diamond cubic Si [Fd-3m], Ge on Si's site next to a vacancy of Si, charge +1, spin 1/2, about Cs symmetry, nucleus: Si with 4 Si at 2.36 Å, 5.92 Å from the atom with the most spin, mean of 2 alike
functional: HSE06
remark: sensitive to the k-mesh; the isotropic part lacks core polarization
principal ²⁹Si hyperfine value (smallest in size): -9.01 MHz
principal ²⁹Si hyperfine value (middle in size): -9.42 MHz
principal ²⁹Si hyperfine value (largest in size): -14.8 MHz